Simulation summary

Q: What does r2SCAN meta-GGA give for Rb2Sb2STeSe2 (P1, No. 1)?
A: The average distance between Te and its 2 nearest neighbours is 2.946 Å.

Q: What does r2SCAN meta-GGA give for Cu2B2STe3 (C2, No. 5)?
A: The average distance between Te and its 2 nearest neighbours is 2.305 Å.

Q: What does r2SCAN meta-GGA give for SiTeS (I212121, No. 24)?
A: The average distance between Te and its 2 nearest neighbours is 2.507 Å.